Computed values

Crystal  Space group  Method  Permittivity at 633 nm (ε1)  Permittivity at 633 nm (ε2)
orthorhombic Pd2NiSi  Cmcm  r2SCAN  -4.6  17
tetragonal VMnRuAl  P4mm  r2SCAN  10  30
orthorhombic Ca3Au  Pnma  r2SCAN  -8.8  7.1
Rh3Ir2  P21/m  r2SCAN  -33  38
hexagonal LaMg3Ag2  P6/mmm  r2SCAN  -13  13
orthorhombic Sc2Rh5Ga  Pbam  r2SCAN  5.6  17
hexagonal SrCu2  P6/mmm  r2SCAN  -5.0  10